DFT results

At the PBE0-D3(BJ)/SMD//B3LYP-D4 level, water-driven Si-N bond cleavage of SiF2-NH in cyclic SiF2NH(SiH2NH) (SiNx cluster) in aqueous solution (associative pathway in pure water, 3 extra explicit H2O) (remark: this method missed its lab check) shows a ΔG_PC relative to isolated reactants (T = 25 °C) of -112.8 kJ mol⁻¹.
At the PBEsol level, In substituting for Cu at the (211) twin boundary in θ-CuAl2 (A = 0.74 nm² per solute) (remark: not checked against measurements; a lower, rearranged form isn't counted) shows an impurity segregation energy at the most favourable site with respect to a substitutional lattice site in bulk CuAl2 (negative = exothermic) of -0.38 eV.
At the rev-vdW-DF2 level, HCHO(ads) → CH2(ads) + O(ads) on Ru(0001) at a C2H5 precoverage of 5.9 nm⁻² (1.02 nm² of surface per periodic cell) (remark: this method missed its lab check on clean surfaces' barriers) shows an activation energy from the adsorbed reactant of 0.91 eV and an E_TS(covered) − E_TS(clean), both relative to the gas phase of 0.64 eV.
At the r2SCAN+rVV10//rev-vdW-DF2 level, the reaction Si3H8* → SiH3SiH2SiH2* + H* on Si-terminated IrSi(011) (axes b < a < c) precovered with 4.4 PF3 per nm² (1.57 nm² of surface per periodic cell) (remark: the same calculation in rev-vdW-DF2 missed its lab check on clean surfaces' barriers; it binds differently on the clean surface; the clean surface's value is doubtful) shows an E_TS(covered) − E_TS(clean), both relative to the gas phase of 1.07 eV.
At the HSE06 on r2SCAN geometries level, a Ga atom (neighbours O at 1.85, 1.86, 1.89 and 1.92 Å; nearest metal Ga at 2.80 Å; 3.62 Å from the defect) at interstitial H (charge +1; as a hydroxyl; nearest metals Ga at 2.3 Å, Ga at 2.3 Å, Ga at 2.5 Å, Ga at 2.5 Å and Ga at 3.1 Å) in non-crystalline Ga2O3 (remark: such values missed their lab check; a learned potential made the glass) shows a ⁷¹Ga C_Q of -23.0 MHz and an EFG tensor asymmetry of 0.13.
According to r2SCAN, a Ga atom (bonded to 4 O; 3.59 Å from the defect) at interstitial H (charge -1; as a hydroxyl; nearest metals Ga at 2.3 Å, Zn at 2.6 Å, Zn at 2.7 Å, Ga at 2.7 Å and Ga at 3.4 Å) in a-Ga-Zn-O (cation ratio Ga:Zn = 1:5) (remark: not checked against measurements; a learned potential made the glass; metals trap two of the electrons, and in HSE06 such forms are almost never as stable as charge +1; without the cell's charged background, about 0.2 eV higher per unit of positive charge; with the core hole its sign may differ) has a Ga 1s binding energy shift without final-state effects, relative to the Ga average in the defect-free film of 0.14 eV and an initial-state Ga 1s core-level binding energy shift relative to the same atom in the defect-free structure of 0.04 eV.
At the PBE0-D3(BJ)//ωB97X-D3(BJ) (ωB97X-V for some structures) level, the gas-phase protolysis ReCl5 + (CH3)3CNH2 → Re((CH3)3CNH)Cl4 + HCl (remark: the same calculation in ωB97M-V missed its lab check on activation energies; strong spin-orbit coupling is left out) shows a transition-state enthalpy relative to the separated reactants at 298 K for the triplet pathway of -4.6 kJ mol⁻¹.
At the LAK with a full core hole on r2SCAN geometries level, an O atom (neighbours Ga at 1.82 Å (which has 4 O), Ga at 1.89 Å (5 O), In at 2.25 Å (6 O)) in a-In–Ga–Zn–O with cation ratio In:Ga:Zn = 3:1:1 (defect-free, melt-quenched sample 7, broadened by 1 eV, energy scale aligned to the experimental peak of ZnO) (remark: such values missed their lab check; a learned potential made the glass) shows an onset energy of the oxygen K-edge NEXAFS spectrum at the 0.25 Mb level of 532.16 eV, an E_centroid (O K-edge XAS, 528–548 eV) of 538.59 eV, a photon energy of the 1st of 3 absorption maxima at the oxygen K edge of 534.3 eV, an O K-edge absorption peak energy (2nd of 3 peaks) of 536.3 eV and an oxygen K-edge NEXAFS peak position (3rd peak out of 3) of 538.4 eV.
At the optB88-vdW//rev-vdW-DF2 level, Ru(C6H6)(chd) adsorbed on Al/Ru-terminated RuAl(110) (chd: 1,3-cyclohexadiene) (remark: the same calculation in rev-vdW-DF2 missed its lab check) shows an adsorption energy, with more negative values meaning stronger binding of -1.08 eV and a formation energy referenced to solid Ru and gas-phase CH4 and H2 of 12.65 eV.
According to r2SCAN+rVV10//rev-vdW-DF2, CH3CH2I* → CH2CH2I* + H* on EtCp-precovered Ir(111) (1.9 EtCp/nm²) (1.61 nm² of surface per periodic cell) (remark: the same calculation in rev-vdW-DF2 missed its lab check on clean surfaces' barriers; any barrier to entering the layer is left out; further bonds break past the saddle) has an energy of the activated complex relative to the reactant in the gas phase of -0.79 eV.
At the r2SCAN+rVV10 level, polar orthorhombic (Pca21) Hf0.5Zr0.5O2 with Y on 12.5% of the cation sites and compensating vacancies on 3.12% of the O sites ((111) film at 0% biaxial strain, one quasi-random Hf14Zr14Y4O62 cell, uniform polarization reversal with oxygen crossing the cation planes, through Pbcm) (remark: not checked against measurements) shows an energy barrier for polarization reversal of 171.1 meV per formula unit, an energy difference between the reversed and initial states at fixed dopant positions of 21.9 meV per formula unit, a half the switched polarization along c of 70.7 μC cm⁻² and a P_s along the film normal of 41.1 μC cm⁻².
At the r2SCAN level, an O atom (bonded to 2 In and 1 Ga; 2.05 Å from the defect) at an O vacancy (charge +2; the missing O was bonded to 2 In and 2 Ga; nearest metals Ga at 2.0 Å, Ga at 2.1 Å, In at 2.4 Å, In at 2.5 Å and Ga at 3.2 Å) in a-In-Ga-O (cation ratio In:Ga = 1:1) (remark: such values missed their lab check; a learned potential made the glass) shows a ¹⁷O C_Q of 6.24 MHz and an EFG tensor asymmetry of 0.08.